Computed values

MACE-MPA-0 (machine-learned potential) predicts that tetragonal Ba5Bi2OTe in P4/mmm has a lowest optical phonon at the zone centre (negative if imaginary) of 29.37 cm⁻¹.
PBEsol gives tetragonal yttrium rhodium lead silicide (Y4Rh4Pb3Si) in I4mm an energy of formation of -0.67 eV per atom.
HSE06 gives tetragonal TaAg2In intermetallic in P4mm (lattice fixed to that of ZrAg2In) a calculated band gap of 0.00 eV.
SevenNet-l3i5 (machine-learned potential) gives monoclinic beryllium zinc selenide (BeZn3Se4) in Pm (ε_biax = +2.4% in the (010) plane) a volume of 22.8 Å³ per atom.